SrMgZn2Si2 (11-20) surface (No. 164), 8.4 Å film by WC => N(E) within ~0.2 eV of E_F 0.118 states/eV per atom
NiSi (nickel monosilicide), (001) film, about 8 Å thick, with Ti for the outermost Ni by MGGAC => N(E) within ~0.2 eV of E_F 0.599 states/eV per atom
Pd6NiIn5 (001) surface (No. 71), 19.4 Å film by DFT-PBEsol => N(E) within ~0.2 eV of E_F 0.485 states/eV per atom
MnAlB (010) surface (No. 12), 4.4 Å film by DFT-r2SCAN => N(E) within ~0.2 eV of E_F 0.390 states/eV per atom, near-E_F spin polarization -6.20 %, largest on-site spin moment 2.759 Bohr magnetons